trigonal copper gallium sulfide (CuGaS₂) (space group P3m1, #156), under biaxial strain of -4.5% in the (0001) plane, other dimensions fixed / PBE / near-Fermi-level density of states (DOS, window half-width ≈ 0.2 eV): 0.082 states/eV per atom / half-trace of the in-plane stress tensor (compression negative): -8.760 GPa
orthorhombic titanium silicide (TiSi) (space group Cmmm, #65), uniaxial strain ∥ [001]: +0.8% / TPSS / near-Fermi-level density of states (DOS, window half-width ≈ 0.2 eV): 0.550 states/eV per atom
trigonal titanium platinum selenide (TiPt₂Se₆) (space group P3̄m1, #164) / LDA / near-Fermi-level density of states (DOS, window half-width ≈ 0.2 eV): 0.263 states/eV per atom
tetragonal intermetallic PtCoPd (space group I4mm, #107) / PBE / near-Fermi-level density of states (DOS, window half-width ≈ 0.2 eV): 1.012 states/eV per atom / average Fermi velocity: 3.668 10⁵ m/s / spin polarization around the Fermi energy: -63.72 % / largest atomic spin magnetic moment: 2.010 μB
MoWO5 (space group Amm2) / revPBE / near-Fermi-level density of states (DOS, window half-width ≈ 0.2 eV): 0.316 states/eV per atom
hexagonal yttrium telluride (YTe) (space group P6₃/mmc, #194) / PBE / near-Fermi-level density of states (DOS, window half-width ≈ 0.2 eV): 0.745 states/eV per atom / average Fermi velocity: 3.622 10⁵ m/s
Ag4PdNiSn2 (space group Pm), -1% biaxial strain in the (001) plane / PBE+rVV10L / near-Fermi-level density of states (DOS, window half-width ≈ 0.2 eV): 0.406 states/eV per atom
tetragonal intermetallic MnCuZnAl (space group P4mm, #99), under an applied pressure of 12 GPa / r2SCAN / near-Fermi-level density of states (DOS, window half-width ≈ 0.2 eV): 0.372 states/eV per atom / average Fermi velocity: 5.485 10⁵ m/s / spin polarization around the Fermi energy: -15.40 % / largest atomic spin magnetic moment: 2.696 μB
WNbS4 (space group P-6m2), +1% biaxial strain in the (0001) plane / LDA / near-Fermi-level density of states (DOS, window half-width ≈ 0.2 eV): 0.434 states/eV per atom
rhombohedral ruthenium nickel germanide (RuNiGe₄) (space group R3̄m, #166), in the unit cell of RuNiSi₄ / PBE / near-Fermi-level density of states (DOS, window half-width ≈ 0.2 eV): 0.358 states/eV per atom
TaSiCSn (space group Pmm2) / revPBE / near-Fermi-level density of states (DOS, window half-width ≈ 0.2 eV): 0.566 states/eV per atom / average Fermi velocity: 3.620 10⁵ m/s
orthorhombic intermetallic TaNb₂ (space group Fmmm, #69), under biaxial strain of -2.4% in the (001) plane, other dimensions fixed / revPBE / near-Fermi-level density of states (DOS, window half-width ≈ 0.2 eV): 1.400 states/eV per atom / average Fermi velocity: 4.781 10⁵ m/s
monoclinic hafnium titanium silicide (HfTiSi₂) (space group P2₁/m, #11), [010], [100] shear strain component = +1.12% / PBE / near-Fermi-level density of states (DOS, window half-width ≈ 0.2 eV): 0.283 states/eV per atom / strain energy: 0.536 meV atom⁻¹ / shear stress τ: 0.933 GPa
TaSbI (space group P3m1) / rev-vdW-DF2 / near-Fermi-level density of states (DOS, window half-width ≈ 0.2 eV): 0.768 states/eV per atom / average Fermi velocity: 3.717 10⁵ m/s
orthorhombic intermetallic MoMn₅Ir₂ (space group Amm2, #38), -1.6% (010) biaxial strain / BLYP / near-Fermi-level density of states (DOS, window half-width ≈ 0.2 eV): 1.145 states/eV per atom
monoclinic LaYC₂I₂ (space group Cm, #8) / SCAN / near-Fermi-level density of states (DOS, window half-width ≈ 0.2 eV): 0.298 states/eV per atom
tetragonal Co₂SiGe (space group P4/mmm, #123), uniaxial strain ∥ [110]: +2% / vdW-DF2 / near-Fermi-level density of states (DOS, window half-width ≈ 0.2 eV): 0.716 states/eV per atom / average Fermi velocity: 3.205 10⁵ m/s / spin polarization around the Fermi energy: -47.08 % / largest atomic spin magnetic moment: 0.612 μB
rhombohedral TiCrCN (space group R3m, #160), in the unit cell of TiMoCN / PBE / near-Fermi-level density of states (DOS, window half-width ≈ 0.2 eV): 0.616 states/eV per atom / average Fermi velocity: 2.720 10⁵ m/s / spin polarization around the Fermi energy: 44.75 % / largest atomic spin magnetic moment: 1.996 μB
TiW (space group Pm-3m) / r2SCAN / near-Fermi-level density of states (DOS, window half-width ≈ 0.2 eV): 1.606 states/eV per atom / average Fermi velocity: 4.608 10⁵ m/s / E − E(R3): 61.66 meV atom⁻¹
tetragonal strontium cobalt arsenide (SrCo₂As₂) (space group I4/mmm, #139), [001], [110] shear strain component = +2.25% / PBEsol / near-Fermi-level density of states (DOS, window half-width ≈ 0.2 eV): 0.714 states/eV per atom / spin polarization around the Fermi energy: 28.67 % / largest atomic spin magnetic moment: 0.432 μB / strain energy: 1.268 meV atom⁻¹ / shear stress τ: 1.030 GPa
Ca2FeO2Cl2 (space group I4/mmm) / r2SCAN / near-Fermi-level density of states (DOS, window half-width ≈ 0.2 eV): 0.197 states/eV per atom / spin polarization around the Fermi energy: -68.80 % / largest atomic spin magnetic moment: 3.283 μB
trigonal copper indium oxide (CuInO₂) (space group P3m1, #156), under an applied pressure of 4 GPa / r2SCAN / near-Fermi-level density of states (DOS, window half-width ≈ 0.2 eV): 0.405 states/eV per atom / average Fermi velocity: 1.951 10⁵ m/s
monoclinic intermetallic MoNbRe₂ (space group C2/m, #12) / r2SCAN / near-Fermi-level density of states (DOS, window half-width ≈ 0.2 eV): 0.686 states/eV per atom / average Fermi velocity: 6.535 10⁵ m/s
tetragonal intermetallic Fe₆PtPd (space group P4/mmm, #123) / vdW-DF-cx / near-Fermi-level density of states (DOS, window half-width ≈ 0.2 eV): 1.119 states/eV per atom / spin polarization around the Fermi energy: -55.07 % / largest atomic spin magnetic moment: 2.676 μB